Computed values

With r2SCAN, we obtain for Ni9In7Ga2 (P6/mmm) a formation energy of -0.23 eV per atom.
Calculations on Ba2Hf2Si3O12 (P2_12_12_1) with r2SCAN yield a formation energy of -3.40 eV per atom.
Calculations on Cu2MgHfO4 (P2/m) with r2SCAN yield a formation energy of -2.30 eV per atom.
With r2SCAN, we obtain for Co25Ni4 (I-43m) a formation energy of 0.06 eV per atom.
With r2SCAN, we obtain for Zn2AsP (Pca2_1) a formation energy of -0.22 eV per atom.
Calculations on Hg2GaTe3Br (P2_1) with r²SCAN+rVV10 yield a formation energy of -0.34 eV per atom.
With vdW-DF-cx, we obtain for CsGaTe2 (C2/c) a formation energy of -0.73 eV per atom.
With r2SCAN, we obtain for YMgHf2N4 (Imma) a formation energy of -1.81 eV per atom.
With r²SCAN+rVV10, we obtain for Os3AgB2 (P-6m2) a formation energy of 0.09 eV per atom.
Calculations on LiAlW2N4 (Pnnm) with r2SCAN yield a formation energy of -1.04 eV per atom.
Calculations on ScTi4N6 (Cmcm) with r2SCAN yield a formation energy of -1.85 eV per atom.
With r²SCAN+rVV10, we obtain for Mg4HgCd2ZnSb16 (I222) a formation energy of -0.11 eV per atom.
With HSE06, we obtain for Zn2Ge2As3P (C2) a formation energy of -0.24 eV per atom.
With r²SCAN+rVV10, we obtain for Tl2SnTe5 (I4/mcm) a formation energy of -0.24 eV per atom.
With r²SCAN+D4, we obtain for Ge2SiAs (R-3m) a formation energy of 0.00 eV per atom.
With r2SCAN, we obtain for CuAl4Sb3Te2 (I-4m2) a formation energy of -0.33 eV per atom.